DFT results

Within r2SCAN, P on Al's site in zinc-blende AlAs [F-43m] (charge +2) is found to have a P displacement from the ideal lattice site of 0.00 Å. P on Si's site in zinc-blende GeSi [F-43m] (ordered model, charge +1) was studied in r2SCAN, where its P displacement from the ideal lattice site equals 0.00 Å. Within r2SCAN, P on Ga's site in alpha-Ga2O3 [R-3c] (charge +2) is found to have a P displacement from the ideal lattice site of 0.16 Å. P on Hf's site in monoclinic HfO2 [P21/c] (charge -1, P relaxed off the site) was studied in r2SCAN, where its P displacement from the ideal lattice site equals 0.59 Å.